Simulation summary

At the r²SCAN level, the point defect V(In)⁰ in Ta₃In₂Se₆ (C2, No. 5) (33-atom cell, μ_i = μ_i(pure element)) shows a formation energy of 0.07 eV.
According to HSE06, a neutral Si vacancy in YAuSi (P63/mmc) (24-atom cell, from the pure elements) (remark: doubtful: it includes the strain energy of another functional's geometry) has a formation energy of 2.08 eV.
At the mBEEF level, the point defect V(Ti)⁰ (site 3 of 4) in ZrTi₄NbN₆ (P3m1, No. 156) (48-atom cell, μ_i = μ_i(pure element)) (remark: doubtful: it includes the strain energy of another functional's geometry) shows a formation energy of 2.75 eV.
According to optB88-vdW, a neutral Sn vacancy (8-fold site) in AgAu3Cu2Sn2 (Pm) (32-atom cell, from the pure elements) (remark: doubtful: it includes the strain energy of another functional's geometry) has a formation energy of 0.14 eV.